DFT results

[r2SCAN meta-GGA] Ag₃YSi₂O₇ [P6₃/m, No. 176], (101̄0) slab: surface energy = 1.00 J/m²
[r2SCAN meta-GGA] tungsten disilicide [Fddd, No. 70], (011) slab: surface energy = 1.95 J/m²
[r2SCAN meta-GGA] silver bifluoride [P6̄m2, No. 187], (202̄1) slab: surface energy = 0.27 J/m²
[r2SCAN meta-GGA] anti-K2NiF4-type Sr₄P₂O, (110) slab (remark: may be polar): surface energy = 1.21 J/m²
[r2SCAN meta-GGA] Zn₄VZr [P6₃mc, No. 186], (112̄0) slab: surface energy = 1.72 J/m²
[DFT (PBEsol)] LaPd3Si [P4mm], (110) surface: surface energy = 1.42 J/m²
[r2SCAN+rVV10] KNa5As2 [Immm], (031) surface (remark: may be polar): surface energy = 0.39 J/m²
[r2SCAN+rVV10] Y₂Sr₅O₈ [Cmcm, No. 63], (130) slab: surface energy = 0.91 J/m²
[r2SCAN meta-GGA] Al₉Co₂La [I4₁/amd, No. 141], (001) slab, no spin: surface energy = 1.16 J/m²
[r2SCAN meta-GGA] BePt₄ [I4/m, No. 87], (100) slab: surface energy = 1.64 J/m²
[r2SCAN+rVV10] HfTe3 [P21/m], (102) surface (remark: perhaps lowered by a distortion): surface energy = 0.30 J/m²
[r2SCAN+rVV10] CdMgSiS₄ [I4̄, No. 82], (110) slab, another cut (remark: may be polar): surface energy = 1.15 J/m²
[r2SCAN meta-GGA] L10 ZnPd, (110) slab: surface energy = 1.50 J/m²
[r2SCAN meta-GGA] BiNa₂SbO₆ [P2₁/c, No. 14], (001) slab (remark: may be polar): surface energy = 1.23 J/m²
[r2SCAN meta-GGA] Rb₂GeBr₄ [Pnma, No. 62], (100) slab: surface energy = 0.11 J/m²
[r2SCAN+rVV10] Cs₂SH₂Se [Pm, No. 6], (011) slab: surface energy = 0.16 J/m²
[r2SCAN meta-GGA] Fe₉Mn₃Si₄ [Amm2, No. 38], (011) slab: surface energy = 1.92 J/m²
[r2SCAN meta-GGA] VGaBe₂N₄ [I4̄2m, No. 121], (112) slab (remark: may be polar): surface energy = 2.89 J/m²
[r2SCAN meta-GGA] Ag₄₇TlS₂₄ [Amm2, No. 38], (001) slab: surface energy = 0.27 J/m²
[r2SCAN+rVV10] SnZn₂SiN₄ [Pc, No. 7], (230) slab (remark: may be polar): surface energy = 2.12 J/m²
[DFT (PBEsol)] In₂Tl₂PtPd₃CaBa [Pm, No. 6], (101) slab: surface energy = 0.79 J/m²
[r2SCAN meta-GGA] Sc₃C₂ [P3m1, No. 156], (101̄2) slab: surface energy = 1.30 J/m²
[r2SCAN meta-GGA] Sn₂Hf₃O₈ [Pc, No. 7], (101̄) slab: surface energy = 0.95 J/m²
[r2SCAN meta-GGA] NaSn2I4Br [Cmcm], (010) surface: surface energy = 0.08 J/m²